Formula  System  Functional  Remark  Eigenvalue of the ¹³⁹La hyperfine interaction tensor with the smallest absolute value [MHz]  Lanthanum-139 principal hyperfine constant A2 (second largest in magnitude) [MHz]  Lanthanum-139 principal hyperfine constant Azz (largest in magnitude) [MHz]
hexagonal lanthanum oxide  substitutional Zn impurity at the La site, charge +1, spin 1, about Cs symmetry, nucleus: La with 7 O at 2.30 to 2.70 Å, 2.7 Å from the atom with the most spin, mean of 2 alike  HSE06  a lower, rearranged state exists; the isotropic part lacks core polarization  -17.2  -17.2  21.0